Simulation summary

CsP3O8 (P-3) | r2SCAN | nearest neighbours (P–O) 1.48 Å | nearest neighbours (Cs–O) 3.08 Å
alpha-metaboric acid (H3B3O6) | r2SCAN+rVV10 | elastic constant (C11) 78.5 GPa | elastic constant (C12) 7.8 GPa | elastic constant (C13) 39.1 GPa | elastic constant (C22) 26.8 GPa | elastic constant (C23) -1.3 GPa | elastic constant (C33) 64.7 GPa
Sc2PdGa2 (C2/m) | r2SCAN | states at the Fermi level 0.53 per eV per atom
C4H12N2S2Zn (C2/c) | r2SCAN+rVV10 | gap slope with pressure 195 meV/GPa | calculated gap slope with log volume -2.17 eV | calculated least direct gap slope with log volume -2.09 eV | hydrostatic bulk modulus 11.2 GPa
Pa(SO4)2I (P-3m1) | r2SCAN + spin-orbit coupling | r2SCAN gap with the coupling 0.73 eV
Ca2NiIrN2 (P4_2/mnm) | r2SCAN | resistivity times mean free path along worst axis 97.4 ×10⁻¹⁶ Ω m²
IrI3 (C2/m) | r2SCAN+rVV10 | electron mass within layers 2.1 m_e | electron density of states mass 5.0 m_e | effective density of conduction states at 300 K 2.8e+20 per cm³ | distance to the next conduction band 0.03 eV | hole mass 1.5 m_e | hole mass within layers 1.3 m_e
C18H15NO3 (P-1) | r2SCAN+rVV10 | electron mass (at 13° from [1−11]) 1.4 m_e | electron mass (at 9° from [1−1−1]) 4.7 m_e | electron mass (at 25° from [11−1]) 11 m_e
Na3CoSc3O8 (R-3m) | r2SCAN+U | volume 12 Å³ per atom
C3H4N6O4 (Pna2_1) | r2SCAN+rVV10 | nearest neighbours (H–N) 1.01 Å | nearest neighbours (O–N) 1.23 Å | nearest neighbours (C–N) 1.30 Å
BaPt4Zn9 (I4/mcm) | r2SCAN | mean Bader charge (Ba) 1.33 e | mean Bader charge (Pt) -1.07 e | mean Bader charge (Zn) 0.33 e
BaCuSb2 (Cmcm) | r2SCAN+rVV10 | plasma frequency 4.66 eV | rms Fermi velocity 9.00 ×10⁵ m/s | resistivity times mean free path 21.8 ×10⁻¹⁶ Ω m² | lowest plasma frequency 1.18 eV | highest plasma frequency 6.33 eV | resistivity times mean free path along best axis 12.1 ×10⁻¹⁶ Ω m²
C24H16Cd2N14O6 (P-1) | r2SCAN+rVV10 | energy above hull 384 meV/atom | cohesive energy 5.00 eV/atom | density 2.09 g/cm³
ordered LaAs0.25P0.75 (Cmmm) | r2SCAN+rVV10 | electrons per atom (filled shells, La 5d) 1.9 | electrons per atom (filled shells, La 4f) 0.2 | band centre from the Fermi level (filled shells, La 4f) -1.14 eV | electrons per atom (filled shells, As 4s) 1.6 | band centre from the Fermi level (filled shells, As 4s) -9.46 eV | electrons per atom (filled shells, As 4p) 3.9
CaPd6Au2 (P4_2/mnm) | r2SCAN | states at the Fermi level per eV per atom of its element (Ca 3d) 0.093 | states at the Fermi level per eV per atom of its element (Pd 4d) 0.94 | states at the Fermi level per eV per atom of its element (Au 5d) 0.20
Ni2O(PO4) (I4_1/amd) | HSE06 | sizes of the largest moments within atomic spheres (Ni) 1.47 μB | sizes of the largest moments within atomic spheres (O) 0.20 μB